{"formula": "B5P2As2Sb", "sg": "I-4m2, tetragonal", "xc": "PET-OMAD-S+D3(BJ) (machine-learned potential)", "lowest zone-centre optic mode frequency (negative when imaginary) [1/cm]": 109.0}